{"compound": "Y2Fe2RhIr2B4", "space_group": "Fmmm", "method": "r2SCAN", "electronic density of states N(E_F) with SO coupling [per eV per atom]": 0.39, "cohesive energy including spin-orbit coupling [eV per atom]": 6.07}
{"compound": "Rb2MnI2Br4", "space_group": "I4/mmm, no. 139", "method": "r2SCAN+U+rVV10", "electronic density of states N(E_F) with SO coupling [per eV per atom]": 0.30}
{"compound": "In2GaSn2", "space_group": "C2/m, no. 12", "method": "r2SCAN", "electronic density of states N(E_F) with SO coupling [per eV per atom]": 0.46}
{"compound": "Hf2Zn2Sn", "space_group": "Cmmm", "method": "r2SCAN", "electronic density of states N(E_F) with SO coupling [per eV per atom]": 0.46}
{"compound": "Ba3In4Sn2", "space_group": "C2/m", "method": "r2SCAN", "electronic density of states N(E_F) with SO coupling [per eV per atom]": 0.34}
{"compound": "HfIr3", "space_group": "Pm-3m, no. 221", "method": "r2SCAN", "electronic density of states N(E_F) with SO coupling [per eV per atom]": 0.67, "cohesive energy including spin-orbit coupling [eV per atom]": 7.14}
{"compound": "MoPt5Zn4", "space_group": "P4/mmm, no. 123", "method": "r2SCAN", "electronic density of states N(E_F) with SO coupling [per eV per atom]": 0.32}
{"compound": "Ga3Bi", "space_group": "Pm-3m, no. 221", "method": "r2SCAN", "electronic density of states N(E_F) with SO coupling [per eV per atom]": 0.46}
{"compound": "Ti2Co2IrPtZn2", "space_group": "P-4m2, no. 115", "method": "r2SCAN", "electronic density of states N(E_F) with SO coupling [per eV per atom]": 0.32, "cohesive energy including spin-orbit coupling [eV per atom]": 4.72}
{"compound": "NbV2WMo5", "space_group": "Cmc2_1, no. 36", "method": "r2SCAN", "electronic density of states N(E_F) with SO coupling [per eV per atom]": 0.54}
{"compound": "BaRhBi", "space_group": "C2/m, no. 12", "method": "r2SCAN+rVV10", "electronic density of states N(E_F) with SO coupling [per eV per atom]": 0.39}
{"compound": "FeRh2Pt8", "space_group": "C2/m, no. 12", "method": "r2SCAN", "electronic density of states N(E_F) with SO coupling [per eV per atom]": 1.06, "cohesive energy including spin-orbit coupling [eV per atom]": 5.23}
{"compound": "Ba3Sn", "space_group": "P63/m", "method": "r2SCAN", "electronic density of states N(E_F) with SO coupling [per eV per atom]": 0.57}
{"compound": "Th6RuTe2", "space_group": "P-62m, no. 189", "method": "r2SCAN+rVV10", "electronic density of states N(E_F) with SO coupling [per eV per atom]": 0.98}
{"compound": "Mg3Pt3Al2", "space_group": "P6_3/mcm, no. 193", "method": "r2SCAN", "electronic density of states N(E_F) with SO coupling [per eV per atom]": 0.31, "cohesive energy including spin-orbit coupling [eV per atom]": 4.29}
{"compound": "NbIrSi", "space_group": "Pnma, no. 62", "method": "r2SCAN", "electronic density of states N(E_F) with SO coupling [per eV per atom]": 0.20, "cohesive energy including spin-orbit coupling [eV per atom]": 6.72}
{"compound": "Sr6Sn2Si", "space_group": "P-62m", "method": "r2SCAN", "electronic density of states N(E_F) with SO coupling [per eV per atom]": 0.016}
{"compound": "Ba3TaAs4", "space_group": "Pnma, no. 62", "method": "r2SCAN+rVV10", "electronic density of states N(E_F) with SO coupling [per eV per atom]": 0.13}
{"compound": "La2IrPd3Si4", "space_group": "P-4m2, no. 115", "method": "r2SCAN", "electronic density of states N(E_F) with SO coupling [per eV per atom]": 0.51}
{"compound": "Sc4GeTe3", "space_group": "I4/mmm, no. 139", "method": "r2SCAN", "electronic density of states N(E_F) with SO coupling [per eV per atom]": 0.48}
{"compound": "In3SbTe2", "space_group": "P-3m1, no. 164", "method": "r2SCAN+rVV10", "electronic density of states N(E_F) with SO coupling [per eV per atom]": 0.25}
{"compound": "Sr2Pt4CuSb3", "space_group": "P-4m2, no. 115", "method": "r2SCAN", "electronic density of states N(E_F) with SO coupling [per eV per atom]": 0.39}
{"compound": "Tl2AlCr2S6", "space_group": "C2/m", "method": "r2SCAN", "electronic density of states N(E_F) with SO coupling [per eV per atom]": 0.24}
{"compound": "W3MoTe2Se2S4", "space_group": "P3m1, no. 156", "method": "r2SCAN+rVV10", "electronic density of states N(E_F) with SO coupling [per eV per atom]": 0.07}